Simulation summary

With hybrid DFT (HSE06), we obtain for Au on Si's site near the interface of pseudomorphic Si0.75Ge0.25 on Si(001) (2.0 Å into the Si from interface 1, at a site bonded to 4 Si) (remark: one site in one model) a position of the vertical 0 → -1 level above the top of the valence band of Si0.75Ge0.25 of 0.53 eV, an energy gained by relaxing the defect in charge state -1 from the geometry of charge state 0 of 0.16 eV, a position of the vertical -1 → 0 level above the top of the valence band of Si0.75Ge0.25 of 0.22 eV, an energy gained by relaxing the defect in charge state 0 from the geometry of charge state -1 of 0.14 eV and a configuration coordinate displacement ΔQ for the 0/-1 transition of 2.4 amu^½ Å. With hybrid DFT (HSE06), we obtain for V_Si near the interface of HfO2/SiO2 on Si0.75Ge0.25(001) strained to Si (7.3 Å into the Si0.75Ge0.25 from interface 4, the lower (001) face of Si0.75Ge0.25 against SiO2, at a site bonded to 1 Ge + 3 Si) (remark: one site in one model; a nearby site is lower; a lower state of another sort isn't counted; includes a wider rearrangement of the stack; not converged with the cell's size; this method missed its lab check) a position of the vertical 0 → -1 level above the top of the valence band of Si0.75Ge0.25 of 0.56 eV, an energy gained by relaxing the defect in charge state -1 from the geometry of charge state 0 of 0.27 eV, a position of the vertical -1 → 0 level above the top of the valence band of Si0.75Ge0.25 of 0.11 eV, an energy gained by relaxing the defect in charge state 0 from the geometry of charge state -1 of 0.18 eV and a configuration coordinate displacement ΔQ for the 0/-1 transition of 4.3 amu^½ Å. With hybrid DFT (HSE06), we obtain for a Si monovacancy in the vicinity of the Si0.75Ge0.25(001)/SiO2 interface with Si0.75Ge0.25 biaxially strained to the Si lattice parameter (5.0 Å into the Si0.75Ge0.25 from interface 1, at a site bonded to 1 Ge + 3 Si) (remark: one site in one model; not converged with the cell's size; this method missed its lab check; includes rebonding) a position of the vertical -1 → -2 level above the top of the valence band of Si0.75Ge0.25 of 1.04 eV, an energy gained by relaxing the defect in charge state -2 from the geometry of charge state -1 of 0.31 eV, a position of the vertical -2 → -1 level above the top of the valence band of Si0.75Ge0.25 of 0.57 eV, an energy gained by relaxing the defect in charge state -1 from the geometry of charge state -2 of 0.16 eV and a configuration coordinate displacement ΔQ for the -1/-2 transition of 3.4 amu^½ Å.